Simulation summary

compound & system & method & remark & log10 of the net rate per site in s⁻¹ at 250 °C, ignoring competing reactions & log10 of the net rate per site in s⁻¹ at 400 °C, ignoring competing reactions & log10 of the net rate per site in s⁻¹ at 550 °C, ignoring competing reactions \\
\hline
non-crystalline SiO2 with 4.1 surface OH groups per square nanometer & reaction [C6H4N3]* + MoO2Cl2 → Cl* + [C6H4N3]MoO2Cl at a full inhibitor layer of benzotriazole (bound by benzotriazole + OH* → C6H4N3* + H2O; 2.1 per nm²), at a gas pressure of 10 Pa, in a 1.45 nm² simulation cell & transition-state theory on r2SCAN+rVV10 & not checked against measurements; an unconfirmed saddle; one patch of a glass that a learned potential made; the slab has a lower form; with estimated vibrations & -3.2 & -2.6 & -2.1 \\